First-principles data

compound & symmetry & system & theory & density of states N(E) averaged over approximately EF ± 0.2 eV [states/eV per atom] \\
\hline
intermetallic Nb2Ir2In & #127 & (100) surface plane, 3.8 Å thick film & rev-vdW-DF2 & 0.992 \\